pristine Al(111), Zr atom (bonded to 3 N and 5 C, and to Al of the surface) of intact adsorbed ZrCp(NMe2)3, coverage = 0.91/nm2 / r2SCAN+rVV10 (remark: partly dissociated, with a bond stretched by over 18%) / shortest bond length Zr-N 2.09 Å / longest bond length Zr-N 2.54 Å / shortest bond length Zr-C 2.51 Å / longest bond length Zr-C 2.62 Å / bond length Zr-Al (to the surface) 3.13 Å / height above the adsorbate-free surface's top heavy atom 3.1 Å